* Zr2N2Te (space group P-3m1): PET-OMAD-S (machine-learned potential) VRH shear modulus G 70.67 GPa, VRH Young's modulus 180.6 GPa, ΔE (vs. P63/mmc phase) 11.27 meV atom⁻¹, Voigt-Reuss-Hill Poisson ratio ν_VRH 0.278, longitudinal wave velocity of the polycrystalline aggregate 5.793 km s⁻¹, transverse acoustic velocity vT in polycrystalline form 3.213 km s⁻¹
* Y3PSb2 (space group P-3m1), +0.75% biaxial strain in the (0001) plane: r²SCAN volume per atom 27.6 Å³/atom
* Pb2HfTiO6 (space group Fm-3m): G0W0+BSE binding energy Eb of the lowest-energy direct exciton 0.332 eV, n at 589 nm including e–h interaction 2.783
* YBiIn2O6 (space group P-6m2): SevenNet-l3i5 (machine-learned potential) enthalpy of formation -1.95 eV per atom
* NiAuSn6 (space group R-3): GGA-PBEsol average DOS within approximately ±0.2 eV of the Fermi level 0.423 states/eV per atom
* VCu3 (space group Pm-3m): HSE net magnetization 0.98 Bohr magnetons per atom
* Mn5Pt4Au (space group P4/mmm), spins ferromagnetic: r²SCAN lattice parameter along the a axis 2.972 angstrom, c 17.30 angstrom, crystallographic density Dx 13.60 g/cm^3, average nearest-neighbor distance 2.711 angstrom
* BeCd5S4Te2 (space group P3m1): BEEF-vdW VRH shear modulus G 15.32 GPa, VRH Young's modulus 41.35 GPa, stiffness matrix element C11 65.05 GPa, stiffness matrix element C12 35.56 GPa, stiffness matrix element C13 31.38 GPa, stiffness matrix element C33 88.77 GPa
* Sr2Au3Ag4 (space group Fmmm), +1.5% uniaxial strain along [001]: GGA-PBEsol average DOS within approximately ±0.2 eV of the Fermi level 0.334 states/eV per atom, strain energy per atom 1.562 meV atom⁻¹, σ (uniaxial, tension positive) 1.433 GPa
* rock-salt VN (space group Fm-3m): GGA-PBEsol crystallographic density Dx 6.369 g/cm^3, average nearest-neighbor distance 2.038 angstrom, lattice parameter along the a axis 4.076 angstrom, mean distance d_avg of the 6 nearest atoms from the V site 2.038 angstrom [measured: density 6.13 g/cm³ (face-centred cubic), a = 4.129 Å (fcc)]
* CsMgIrCl6 (space group P312): r²SCAN volume per atom 30.1 Å³/atom
* HgPb3Se2Te2 (space group Cmmm), +2.4% biaxial strain in the (010) plane: SevenNet-l3i5 (machine-learned potential) volume per atom 32.7 Å³/atom
* ScZr2In3 (space group Cmmm): MACE-MPA-0 (machine-learned potential) enthalpy of formation -0.35 eV per atom
* C4H12F4O2Se2Sn2 (space group P-1), +2.4% uniaxial strain along [100], other dimensions held: ωB97X calculated electronic band gap 9.22 eV
* MgTiTe2 (space group P6_3/mmc): r²SCAN (remark: doubtful: the gap is so narrow that the bands may be crossed or inverted) calculated minimum direct energy gap 0.270 eV
* Ni5AgCu4Bi2 (space group Cm): r²SCAN crystallographic density Dx 10.82 g/cm^3, average nearest-neighbor distance 2.537 angstrom, lattice parameter along the a axis 14.42 angstrom, cell length b 4.333 angstrom, c 5.739 angstrom, conventional unit cell angle β 113.2 degrees
* Ba2UNiO6 (space group Fm-3m): HSE calculated electronic band gap 3.36 eV
* Ti3InN (space group Pm-3m), +1.2% biaxial strain in the (111) plane: GGA-PBEsol strain energy per atom 2.373 meV atom⁻¹, mean in-plane stress σ∥ (positive = tensile) 2.472 GPa
* PdNb2S6 (space group C2/m), at 1 GPa: rVV10 volume per atom 19.5 Å³/atom
* YAg2Sb (space group P6_3/mmc): PET-OMat-S (machine-learned potential) volume per atom 22.9 Å³/atom
* Fe2Co5Ni (space group I4/mmm), -3% uniaxial strain along [001], other dimensions held: HSE calculated electronic band gap 0.00 eV
* Zn2ScAl3O8 (space group Cm): MACE-MPA-0 (machine-learned potential) softest optical mode frequency at q = 0 (negative if unstable) 108.8 cm^-1
* YScCO (space group R-3m): GGA-PBEsol (remark: without LO-TO splitting) maximum zone-center phonon frequency (no LO-TO splitting) 633 cm^-1
* InAlTe2 (space group R3m): r²SCAN crystallographic density Dx 5.742 g/cm^3, average nearest-neighbor distance 2.951 angstrom, lattice parameter along the a axis 4.107 angstrom, c 23.58 angstrom, smallest separation between any indium atom and another atom 3.323 angstrom